Calculated properties

At the PBE+U level, FeCr2BiO8 in #164 shows a magnetic moment per atom of 0.42 μB per atom.
At the PBE level, LiMnF3 in R-3c (remark: not the ground state) shows a magnetic moment per atom of 1.00 μB per atom.
At the PBE+U level, CrS2O6 in #14 shows a magnetic moment per atom of 0.22 μB per atom.
At the PBE+U level, Cd3Mn2O5 in #2 shows a magnetic moment per atom of 0.00 μB per atom.
According to MS2, Sr2HfRuO6 in #12 has a magnetic moment per atom of 0.20 μB per atom.
According to revTPSS, CrVO4 in #109 (sheared by +2.25% between the [100] and [001] axes) has a magnetic moment per atom of 0.50 μB per atom.
According to PBEsol, ReTe2 in #164 has a magnetic moment per atom of 0.34 μB per atom.
According to PBEsol, MnPtAs in #131 has a magnetic moment per atom of 1.46 μB per atom.
At the SCAN level, Cu2MnSn in #63 (ε_biax = -2.25% in the (100) plane) shows a magnetic moment per atom of 0.99 μB per atom. In the lab, unstrained Cu2MnSn (Fm-3m) shows a saturation moment per atom of 1.02 μB (printed as average moment per Mn atom).
At the TPSS level, MnFePtNi in Pmmm (+3% uniaxial strain along [100], other dimensions held) shows a magnetic moment per atom of 1.86 μB per atom.
According to PW91, rock-salt CeTe has a magnetic moment per atom of 0.57 μB per atom.
At the WC level, MnVSb2 in #164 shows a magnetic moment per atom of 1.05 μB per atom.